DFT results

Mo on the Si site in 4H-carborundum (No. 186) (4H polytype, charge +2, on the Si site with 4 C at 1.89 to 1.90 Å, atom: Mo with 4 C at 1.94 to 1.96 Å, part of the defect) was studied in r2SCAN ΔSCF (remark: such values missed their lab check, which had only other elements), where its initial-state contribution to the Mo 3d core-level shift relative to interstitial Mo in charge state 0 equals 4.79 eV.